Within DFT-r2SCAN, zirconyl fluoride in Pnna is found to have a compression modulus of 31 GPa.

Within DFT-r2SCAN, Ba2Cu4SnSb3 in P-4m2 is found to have a real part of the dielectric function at 633 nm of 6.2 and an absorptive part ε2 of the complex permittivity for 633 nm light of 7.9.

Co3Pt in I4/mmm was studied in DFT-r2SCAN, where its Co 3d partial density of states at the Fermi level per eV per Co atom equals 0.84 and its Pt 5d partial density of states at the Fermi level per eV per Pt atom equals 0.29.

Within DFT-r2SCAN, AgAu5Bi in P4/mmm is found to have a lightness (L*) of 88, a CIE a* of -1, a CIELAB yellow-blue coordinate b* of 8 and a C* (CIELAB color) of 8.

Within DFT-r2SCAN, La3Mg3Pd2Au in P-62m is found to have an unscreened intraband plasma energy of 3.30 eV, a smallest principal value of unscreened ħω_p of 2.73 eV, a lowest bulk plasmon energy of 10.37 eV, a negative of the ratio of the real to the imaginary part of the permittivity at 633 nm of 0.67, an absorptance averaged over the solar spectrum in the opaque limit of 38 % and a luminous transmittance of a 10 nm thick film of 34 %.

Within DFT-r2SCAN, ZrCo4As2 in P42/mnm is found to have a dNN(Co–As) of 2.34 Å and a dNN(Zr–As) of 2.84 Å.

Cs2KGdI6 in Fm-3m was studied in r2SCAN+rVV10, where its Js equals 0.16 T.

Sn-119 Mossbauer data on CoSn4 in Ccce was studied in DFT-r2SCAN, where its Sn IS vs. CaSnO3 or SnO2 equals 2.23 mm/s, its Sn quadrupole splitting equals -1.19 mm/s, its principal component of the electric field gradient at the tin site equals 13.4 ×10²¹ V/m² and its (Vxx − Vyy)/Vzz at the Sn site equals 0.66.